With r²SCAN, we obtain for calcium iridium fluoride (CaIrF₆) (C2/m) a Néel temperature of 1.7 K, a MFA critical temperature Tc of 4.9 K and a paramagnetic Curie temperature θp of -4.3 K.
Calculations on Zr4Sb3 (I-43d) with r²SCAN yield a K0 of 111 GPa.
Calculations on strontium silver oxide (Sr₃Ag₂O₅) (Immm) with r²SCAN yield an occupation n_4d per Ag atom of 9.4, an occupied Ag 4d band center relative to the Fermi level of -4.64 eV, an occupation n_2p per O atom of 5.2 and an occupied O 2p band center relative to the Fermi level of -2.85 eV.
Calculations on Nb3WMo4 (P4/mmm) with r²SCAN yield an occupation n_4d per Nb atom of 4.2, an occupied Nb 4d band center relative to the Fermi level of -2.24 eV, an occupation n_5d per W atom of 4.8, an occupied W 5d band center relative to the Fermi level of -2.53 eV, an occupation n_4d per Mo atom of 5.2 and an occupied Mo 4d band center relative to the Fermi level of -2.22 eV.
With r2SCAN+rVV10, we obtain for C₁₃H₁₁ClO₃ (P2₁) a first-neighbor distance r(C–H) of 1.08 Å, a first-neighbor distance r(C–O) of 1.22 Å, a distance between nearest carbon atoms of 1.36 Å and a first-neighbor distance r(C–Cl) of 1.73 Å.
Calculations on TaRuRhPt (Pmmm) with r²SCAN yield an imaginary dielectric function ε2 (interband only) at 0.5 eV of 29, an imaginary dielectric function ε2 (interband only) at 0.75 eV of 28, an imaginary dielectric function ε2 (interband only) at 1 eV of 32, an imaginary dielectric function ε2 (interband only) at 1.25 eV of 32, an imaginary dielectric function ε2 (interband only) at 1.5 eV of 27 and an imaginary dielectric function ε2 (interband only) at 2 eV of 45.
Calculations on FeNi₆Zn intermetallic (P4/mmm) with r²SCAN yield a C11 of 274 GPa, a C12 of 159 GPa, a C13 of 168 GPa, a C33 of 268 GPa, a C44 of 138 GPa and a C66 of 137 GPa.
With r²SCAN, we obtain for strontium palladium boride (SrPd₃B) (I4mm) a free-carrier plasma energy without interband screening of 4.12 eV, a lowest unscreened intraband plasma energy over electric-field directions of 3.65 eV, an interband transition threshold of 0.45 eV, a solar absorptivity of the opaque material of 46 %, a daylight transmittance of a 10 nm film of 23 % and a width of the hyperbolic frequency range of 0.00 eV.
With r2SCAN+U, we obtain for strontium niobium molybdenum oxide (Sr₃Nb₂MoO₉) (P-3m1) an avg. Bader charge (Sr) of 1.64 e, an avg. Bader charge (Nb) of 2.67 e, an avg. Bader charge (Mo) of 1.98 e and an avg. Bader charge (O) of -1.36 e.
Calculations on BiP₂RbS₆ (P2₁) with r2SCAN+rVV10 shifted to the HSE06 gap yield a direct optical absorption onset E_onset at 1 μm⁻¹ of 3.30 eV, a theoretical E_onset − Eg of 0.12 eV, a direct optical absorption onset E_onset at 10 μm⁻¹ of 3.43 eV, an α at 589 nm (direct transitions only) of 0.00 per μm and a maximum theoretical PV efficiency for a 0.5-micrometer-thick absorber (direct absorption only) of 2.2 %.
With r2SCAN+rVV10, we obtain for C14H13NO2 (P-1) an electron DOS effective mass of 5.3 m_0, an effective conduction band density of states (300 K) of 3e+20 per cm³, an energy difference between the first and second conduction bands of 0.35 eV, a mh* of 5.6 m_0, a mh* (DOS) of 9.4 m_0 and an effective valence band density of states (300 K) of 7.2e+20 per cm³.
With r²SCAN, we obtain for barium zirconium tantalum oxide (Ba₃ZrTa₄O₁₅) (P4/mbm) a mean Bader atomic volume of barium of 22.5 Å3, a mean Bader atomic volume of zirconium of 9.7 Å3, a mean Bader atomic volume of tantalum of 9.1 Å3 and a mean Bader atomic volume of oxygen of 14.0 Å3.